Task: estimate the HSE06 result for delta-VPO$_5$ (-1% uniaxial strain along [001]).
Answer: electron effective mass m* 2.72 m_0